Calculated properties

Within B3LYP-D4/C-PCM with no outer waters, [Sn(NH3)2(H2O)2]²⁺(aq) (distorted seesaw, singlet) is found to have a d(O–H) of the most positively charged hydrogen of 0.972 Å, a ZPE of 326.9 kJ/mol and a CN of Sn of 4.

Within B3LYP-D4/C-PCM with no outer waters, [RuF5(OH)]²⁻(aq) (octahedral, triplet) is found to have a d(O–H) of the most positively charged hydrogen of 0.972 Å, a ZPE of 59.8 kJ/mol and a CN of Ru of 6.

Within B3LYP-D4/C-PCM with no outer waters, aqueous [Co(HPO4)(H2O)5]⁺ (octahedral, singlet, ligand bound by 1 phosphoryl O, protonated at phosphoryl O; ligand, in any protonation state: phosphate) is found to have a d(O–H) of the most positively charged hydrogen of 0.975 Å, a ZPE of 415.6 kJ/mol and a CN of Co of 6.